## Mn diffusion along the coincidence interface of Cu(111) with C-terminated 3C-SiC(-1-1-1), 13:9 surface unit cells, twist angle 13.9°, in-plane strain in SiC of -1.4% and -1.4%
PBEsol results
remark: the same calculation in r2SCAN missed its lab check; an idealized interface
total activation energy for diffusion along [-101]: 1.57 eV
total activation energy for diffusion along [1-21]: 1.57 eV
activation energy in the easiest direction minus the bulk value: -0.46 eV
activation enthalpy of s·δ·D_gb relative to volume diffusion, lowest-energy direction: -1.14 eV

## interstitial H in non-crystalline In-Hf oxide of metal ratio In:Hf = 5:1, charge state q = -1, hydrogen forming 1.88 and 1.97 Å bonds to In and a bond of 2.22 Å to Hf, with its nearest O at 2.46 Å
r2SCAN results
remark: a learned potential made the glass; this method's wavenumbers just missed their lab check
largest harmonic wavenumber of the hydrogen vibrations: 1519 1/cm
Bader net charge on hydrogen: -0.52 e

## C40 TaSi2(0001) / 4 atomic planes of hcp Ru(0001) / C40 TaSi2(0001) junction, bottom-to-top order, commensurate at 1:3:1 surface unit cells, ≤1.3% strain, close-packed directions aligned
RPBE results
remark: the same calculation in r2SCAN missed its lab check; an idealized interface; a layer is distorted or partly rebuilt; a lower structure may exist
work of adhesion (between the lower TaSi2 and the Ru): 4.42 J/m²

## a single Ga adatom on Pd(100)
r2SCAN+rVV10 results
remark: this method missed its lab check on metal adatoms; the slab's magnetism may be an artefact
ΔE_ads from the free atom (negative = exothermic): -4.978 eV

## near-interfacial As vacancy in the Al2O3/GaAs(001) heterostructure (Ga-terminated substrate), at 7.6 Å into GaAs off interface 1, the cation-terminated GaAs (001) upper face bordering Al2O3, with bonds to 4 Ga
HSE06 results
remark: one site in one model
net spin moment, q = +1: 0.00 μ_B
closest Ga–Ga distance across the vacancy at charge +1: 2.95 Å

## Pb-substituted Ruddlesden-Popper Sr5Ti4O13 (1 Pb on Sr sites per 2 f.u.), zero-stress geometry, space group P1, axes taken from the ideal Ruddlesden-Popper cell, a ≤ b
PBEsol on r2SCAN+rVV10 geometries results
remark: not checked against measurements
avg. Ti Born effective charge (BEC, aa component): 7.18 e
mean Born charge of titanium in the b direction: 7.04 e
mean Born effective charge Z*_cc of Ti: 6.55 e
avg. O Born effective charge (BEC, aa component): -3.21 e
mean Born charge of oxygen in the b direction: -3.16 e
mean Born effective charge Z*_cc of O: -3.08 e

## TiAlN2 (I4_1/amd), bound Cl–vacancy pair, with the vacancy on the Ti site,, Cl next to 6 N, 3 Ti and 1 Al, with one Al shifted from its own site onto an Ti site
r2SCAN+rVV10 on rescaled r2SCAN geometries results
remark: not checked against measurements; the small cell strains the interstitial, raising its energy; the lone vacancy reconstructs, with one Al atom moved from its own site to a site of Ti
E_b of interstitial Cl to the vacancy (no ZPE, E_b > 0 for attraction): 1.82 eV
energy released when the vacancy captures an interstitial Cl atom (positive if exothermic, with r²SCAN zero-point correction): 1.82 eV

## sphalerite-type AlN with Ca and Sn occupying 4.17% and 4.17% of the cation sublattice, respectively, zero stress, one Al44Ca2Sn2N48 special quasirandom structure (SQS)
LDA results
remark: not checked against measurements
cell parameter a: 4.398 Å

## GaN:Y (P63mc, [Y] = 2.7×10²¹ cm⁻³, 6.25% of Ga sites), neutral dopants on a regular lattice, r2SCAN cell of the dopant-free crystal, SOC off
TASK on r2SCAN geometries results
remark: not checked against measurements
Ω_cell × rms electron–dopant matrix element M_kk′ for k and k′ 0.61 Å⁻¹ apart at 1.21 eV from the band edge: 42 eV Å³

## NH2 adsorbed on bare W-terminated WC(0001), adsorbed without dissociation, 1.14/nm²
rev-vdW-DF2 results
remark: at best metastable, as a reacted form is lower in r2SCAN+rVV10
shortest N-W bond length between adsorbate and surface: 2.14 Å

## a-InGaZnO (In:Ga:Zn = 2:3:1), O atom (bonded to 1 In, 1 Ga and 1 Zn; to 2 In, 1 Ga and 1 Zn without the defect; 1.90 Å from the defect) at an O vacancy (charge +2; the missing O was bonded to 2 In, 1 Ga and 1 Zn; nearest metals In at 2.0 Å, Zn at 2.0 Å, In at 2.4 Å, Ga at 2.6 Å and Ga at 3.6 Å)
r2SCAN results
remark: not checked against measurements; a learned potential made the glass; without the cell's charged background, about 0.2 eV higher per unit of positive charge; with the core hole its sign may differ
initial-state O 1s core-level shift (CLS) from the mean O binding energy in the defect-free film: 0.35 eV
initial-state oxygen 1s core-electron binding energy minus that of the same atom without the defect: -0.06 eV

## baddeleyite-type hafnia, iridium at an interstitial site, charge 0, spin 1/2, about C1 symmetry, nucleus: Hf with 7 O at 2.09 to 2.27 Å and 1 Ir at 2.55 Å, 2.55 Å from the atom with the most spin
PBEsol on HSE06 geometries results
remark: hardly checked against measurements for such a metal; this charge is never the stable one; the isotropic part lacks core polarization
¹⁷⁷Hf isotropic hyperfine parameter a_iso: 21.6 MHz
dipolar ¹⁷⁷Hf hyperfine coupling constant T (A∥ = a_iso + 2T): 4.93 MHz